Relaxed structures from a DFT study of an O vacancy near the interface of amorphous La2O3 on amorphous HfO2

They can include metastable forms and reference structures, such as a clean host or a free molecule. Learned potentials proposed many of the starting structures, and made any amorphous part.

A periodic cell (Hf80La72O267, charge -2), relaxed in HSE06:
419
Lattice="11 11 0 -11 11 0 0 0 24.8596" pbc="T T T"
La 1.97 9.144 0.131
La -9.024 9.17 0.112
La 1.208 4.669 0.306
O 4.436 6.147 0.308
La 1.188 15.666 0.308
O 4.421 17.157 0.294
Hf -1.337 7.104 0.366
O -2.707 13.18 0.369
O 8.275 13.167 0.366
Hf -1.333 18.124 0.358
O 0.571 7.369 0.898
La -3.405 10.528 0.913
La 7.572 10.534 0.903
O -10.274 10.843 0.876
O 0.72 10.822 0.878
O 0.575 18.404 0.882
La -6.603 12.93 1.096
La 4.374 12.928 1.089
O -2.167 8.507 1.448
O 0.312 3.015 1.494
La -3.411 4.329 1.496
O 0.323 13.997 1.491
La -3.396 15.365 1.478
O -2.168 19.507 1.463
O -5.1 8.582 1.571
O 5.888 8.581 1.582
O -1.515 5.614 1.732
O -1.456 16.596 1.69
O 2.886 8.538 2.074
O -8.108 8.556 2.059
O -4.962 11.597 2.273
O 6.016 11.603 2.255
O 3.761 3.767 2.358
O 3.73 14.771 2.358
La 4.036 5.965 2.834
La 4.03 16.949 2.825
O -4.639 5.691 3.037
La -10.214 11.781 2.975
La 0.774 11.769 2.977
O -4.617 16.718 3.049
O -7.721 11.813 3.115
O 3.261 11.825 3.087
La -6.428 9.763 3.221
La 4.555 9.768 3.245
La 0.797 18.96 3.334
La -3.312 7.677 3.419
La 0.81 7.949 3.369
O -1.485 11.178 3.433
La 7.677 7.723 3.455
O 9.532 11.204 3.462
O -2.828 14.494 3.548
O -2.849 3.469 3.576
La -0.369 4.249 3.689
O 1.579 5.844 3.727
La -0.371 15.258 3.688
O 1.583 16.869 3.741
La 7.564 12.224 4.014
La -3.402 12.264 4.003
O -1.277 7.852 4.447
O 1.03 2.573 4.519
O -4.422 9.353 4.494
O 6.57 9.403 4.474
O -9.88 10.002 4.453
O 1.12 10.01 4.477
O 0.993 13.571 4.521
La -7.494 13.739 4.519
La 3.47 13.727 4.522
O -1.265 18.878 4.469
O 4.279 4.918 4.984
O -7.143 8.235 5.019
O 3.837 8.192 4.999
O 4.264 15.914 5.012
O 5.757 13.243 5.247
La -4.439 4.498 5.296
O -5.193 13.283 5.256
La -4.422 15.542 5.275
La -1.114 10.065 5.691
La 9.884 10.084 5.685
O -3.691 6.639 5.786
O -3.67 17.667 5.814
O -0.87 4.375 5.87
O -0.914 15.388 5.858
La -8.321 10.436 6.209
O 8.376 11.823 6.18
O -2.558 11.87 6.171
La 2.584 6.38 6.292
La 2.659 10.406 6.286
La 2.602 17.389 6.292
O 0.649 7.64 6.476
La -5.315 8.238 6.545
O 0.691 18.638 6.516
La -1.418 6.558 6.604
La 5.609 8.159 6.623
La -1.386 17.575 6.619
O -8.1 12.945 6.731
O 2.845 12.936 6.718
La 0.589 2.629 6.897
La 0.548 13.622 6.9
O 5.041 10.407 7.135
O -5.913 10.477 7.107
O -10.398 10.888 7.128
O 0.565 10.85 7.176
La -4.43 12.248 7.405
La 6.488 12.202 7.402
O 1.767 4.525 7.644
O -1.918 8.799 7.62
O 1.707 15.542 7.609
O 4.396 5.948 7.728
O -1.819 19.825 7.672
O 3.019 8.645 7.835
O -7.948 8.76 7.837
O 4.322 16.894 7.838
O -4.537 14.558 7.949
O 6.468 14.556 7.886
La 3.911 14.543 8.25
La -7.061 14.536 8.252
La 0.634 8.789 8.539
La 0.651 19.883 8.523
O -1.422 5.963 8.885
O -1.384 16.948 8.896
O 5.956 8.144 9.105
O -5.103 8.186 9.068
O 0.518 2.354 9.282
O 0.536 13.399 9.316
La -6.642 10.016 9.359
La 4.355 9.914 9.467
O -3.566 11.285 9.501
O 7.431 11.301 9.499
O 4.413 12.411 9.497
La -3.273 4.765 9.576
O -6.518 12.411 9.552
La -3.287 15.837 9.575
La -2.958 9.001 9.659
La 8.056 9.028 9.681
La 0.505 4.888 9.911
La 3.854 6.537 9.905
O 1.599 7.016 9.938
La 0.58 15.939 9.864
La 3.936 17.683 9.923
O 2.059 10.291 9.98
O -8.89 10.361 10.013
O 1.668 18.139 9.987
La -1.257 12.017 10.186
La 9.728 12.045 10.201
O -0.795 9.653 10.321
O 2.907 15.223 10.298
O -0.728 20.696 10.349
O 2.867 4.046 10.365
O -1.918 14.356 10.533
O -1.712 3.471 10.555
La 2.204 12.402 10.669
La -8.847 12.477 10.699
O -5.125 15.129 11.113
O 5.926 15.066 11.098
La 6.052 12.662 11.274
La -4.861 12.829 11.293
O -7.073 8.631 11.54
O -3.137 5.936 11.747
La 1.326 8.871 11.745
La 1.323 19.886 11.747
O -3.116 16.929 11.779
O -2.656 12.187 12.116
O 8.381 12.263 12.099
O 0.112 1.373 12.21
O 0.076 12.365 12.193
O 4.44 5.977 12.287
O -3.355 9.53 12.324
O 7.756 9.591 12.291
O 4.456 16.951 12.256
O 0.937 4.706 12.41
O -0.209 7.159 12.388
O -7.15 12.709 12.372
O 3.787 12.875 12.37
O 0.858 15.699 12.364
O -0.224 18.197 12.369
La 3.164 4.013 12.726
La 3.122 15.041 12.69
Hf -4.639 5.128 12.773
Hf -4.654 16.195 12.807
La -1.388 3.285 12.889
La -1.406 14.26 12.855
La -2.328 7.674 13.113
La -2.339 18.707 13.121
Hf 4.275 7.857 13.206
O -8.96 10.734 13.223
O 2.005 10.738 13.228
Hf -6.746 7.728 13.287
O -3.815 14.34 13.331
O 7.23 14.365 13.381
O 2.293 7.511 13.512
O 6.113 11.817 13.547
O 2.251 18.457 13.502
O 6.225 7.245 13.64
Hf -2.974 10.983 13.606
Hf 8.079 11.044 13.593
O -4.981 11.791 13.575
O -4.764 7.185 13.669
Hf 3.905 11.291 13.739
Hf 0.774 6.219 13.809
Hf 0.715 17.195 13.779
Hf -7.132 11.4 13.979
Hf 0.411 0.594 14.122
O -1.173 9.901 14.13
O 9.888 9.899 14.138
Hf 0.38 11.597 14.104
O -6.595 9.46 14.404
O 5.156 15.358 14.422
O -1.427 1.52 14.529
O 4.422 9.44 14.513
O -1.455 12.529 14.523
O -5.792 15.387 14.463
O 1.327 2.285 14.628
O 1.265 13.293 14.617
O -0.396 4.61 14.722
O -0.437 15.6 14.704
O 2.38 5.047 14.866
O -3.079 5.879 14.883
Hf 6.265 13.442 14.925
Hf -4.713 13.481 14.944
O 2.351 16.049 14.854
O -3.124 16.876 14.869
O -0.654 7.279 15.049
O 4.264 12.824 15.045
O -0.682 18.262 15.03
O -6.794 12.985 15.085
O -6.562 7.067 15.445
O 4.448 7.026 15.462
O -3.35 8.944 15.468
O 7.668 8.93 15.47
Hf -4.471 7.121 15.731
Hf 6.498 7.135 15.724
O 7.48 11.734 15.671
O -3.53 11.753 15.659
O -8.283 10.882 15.91
Hf 1.099 14.724 15.94
Hf 1.123 3.722 15.958
O 2.706 10.826 16.003
O -2.96 14.294 16.049
O -2.94 3.268 16.068
Hf 4.108 4.935 16.092
Hf -1.274 8.97 16.079
Hf 4.103 15.892 16.078
Hf -1.599 16.509 16.146
Hf -1.261 19.965 16.075
O -0.015 0.027 16.195
Hf -1.564 5.516 16.164
O -0.04 11.013 16.181
Hf -7.061 9.113 16.395
Hf 3.925 9.106 16.457
O -5.887 11.006 16.506
O 5.122 10.976 16.637
Hf -1.733 12.445 16.638
Hf 9.26 12.455 16.662
O 2.91 3.444 16.848
O 5.435 14.035 16.839
O 2.902 14.407 16.783
O 0.426 5.662 16.913
O -5.538 14.013 16.871
O 0.401 16.66 16.895
Hf -4.172 10.242 17.033
Hf 6.841 10.216 17.047
O -2.229 7.236 17.104
Hf 3.762 12.497 17.096
O -2.207 18.231 17.109
O -0.305 2.897 17.162
O -5.083 5.578 17.172
O 2.19 8.344 17.209
O -5.266 8.441 17.207
O 5.753 8.414 17.238
Hf -7.22 12.545 17.162
O -0.313 13.882 17.162
O -5.068 16.57 17.199
O 2.224 19.379 17.174
O 8.836 10.443 17.45
O -2.185 10.455 17.45
Hf 1.44 10.35 17.584
Hf -9.546 10.363 17.563
O 3.34 17.029 17.62
O 3.354 6.042 17.659
O -0.166 8.978 17.769
Hf 7.103 14.656 17.83
O -0.135 19.969 17.759
Hf -3.881 14.66 17.852
O -2.263 4.904 18.022
O -2.251 15.9 18.021
O -9.133 12.386 18.055
O 1.858 12.37 18.064
O -3.065 12.833 18.211
O 7.906 12.821 18.216
Hf 1.447 6.615 18.321
O -7.518 10.3 18.274
Hf 1.439 17.6 18.295
O 3.452 10.226 18.355
Hf -6.164 6.253 18.945
O 1.435 4.501 19.024
Hf 4.861 6.242 18.965
O -4.754 10.294 18.988
O 6.273 10.281 19.015
O 1.437 15.501 18.998
O -0.88 1.058 19.132
O -6.374 12.682 19.146
O 4.624 12.675 19.134
Hf 0.579 2.631 19.164
Hf -2.109 6.526 19.189
O -0.871 12.042 19.179
Hf 0.578 13.621 19.156
Hf -2.092 17.53 19.18
O -2.518 8.508 19.271
O 8.489 8.509 19.278
Hf 9.858 10.021 19.341
Hf -1.142 10.009 19.36
O -4.152 6.527 19.607
O -10.067 10.323 19.588
O 0.932 10.294 19.614
O -4.133 17.512 19.632
O -0.142 6.954 19.667
O -0.128 17.948 19.654
O 7.027 14.434 19.845
O 4.458 15.565 19.826
O 4.459 4.561 19.851
Hf -6.528 10.785 19.939
Hf 4.489 10.79 19.94
O -3.97 14.418 19.86
O 2.701 6.642 20.115
O -6.214 7.922 20.093
O 4.792 7.903 20.12
O 2.718 17.64 20.076
Hf -4.316 8.618 20.165
Hf 6.686 8.607 20.176
O -1.056 3.303 20.32
Hf 8.443 12.868 20.345
O -1.059 14.306 20.313
Hf -2.549 12.857 20.355
Hf 2.436 4.672 20.832
O -2.52 10.748 20.816
O 8.512 10.77 20.816
O 1.718 13.619 20.845
Hf -5.729 13.839 20.79
Hf 5.265 13.839 20.762
Hf 2.438 15.674 20.813
O 1.719 2.607 20.852
O -7.84 9.639 21.155
O 3.183 9.648 21.219
O -1.932 5.857 21.305
O -0.651 9.111 21.282
O -1.922 16.864 21.303
O -0.646 20.108 21.263
O -5.267 9.949 21.409
O 5.754 9.949 21.423
O 0.649 5.201 21.525
Hf -9.765 9.938 21.487
Hf 1.246 9.935 21.506
O 0.655 16.204 21.511
O -4.284 12.686 21.645
O 6.72 12.7 21.625
O -6.873 12.049 21.657
O 4.132 12.057 21.658
Hf -7.383 7.64 21.846
O -3.438 7.937 21.819
O 7.571 7.939 21.833
Hf -0.179 7.012 21.95
Hf 3.614 7.631 21.864
Hf -0.174 18.014 21.946
O -7.261 14.494 22.029
O 3.741 14.501 22.011
Hf -0.889 4.032 22.281
Hf -0.882 15.034 22.269
O -4.872 15.233 22.318
O 6.125 15.238 22.313
O -1.906 2.194 22.422
O -1.901 13.191 22.416
O 1.55 19.114 22.437
Hf -3.638 5.937 22.519
O 1.542 8.106 22.455
Hf 8.585 9.562 22.545
Hf -3.632 16.938 22.515
O 2.999 5.827 22.608
Hf -2.419 9.552 22.551
O 3.004 16.837 22.575
O -5.614 6.681 22.7
O 5.388 6.671 22.711
O -9.9 11.431 22.701
O 1.09 11.45 22.689
Hf -8.511 13.007 22.816
Hf 2.491 13.014 22.804
Hf -5.995 10.708 23.127
Hf 4.983 10.693 23.124
O 0.646 3.113 23.378
O -2.6 4.388 23.43
O -1.295 8.058 23.39
O 0.641 14.122 23.375
O -2.593 15.389 23.421
O -1.279 19.079 23.386
Hf -3.728 13.564 23.501
Hf 7.256 13.566 23.491
Hf 4.519 4.759 23.623
Hf 4.512 15.762 23.612
O -0.381 5.729 23.682
O -6.889 8.817 23.652
O 4.11 8.801 23.679
O -0.375 16.744 23.669
O -4.305 9.432 23.842
O 6.691 9.427 23.851
O -1.924 10.726 23.985
O 9.075 10.723 23.989
O -7.618 11.577 24.131
O 3.364 11.579 24.124
O -4.93 11.979 24.204
O 6.056 11.975 24.183
O 3.082 3.378 24.374
O 3.075 14.388 24.36
O -3.585 6.614 24.462
O -3.57 17.611 24.464
La -0.529 1.427 24.577
La -0.514 12.42 24.572
Hf -5.316 7.737 24.652
Hf 5.691 7.735 24.665
O -5.127 14.623 24.783
O 5.859 14.623 24.777
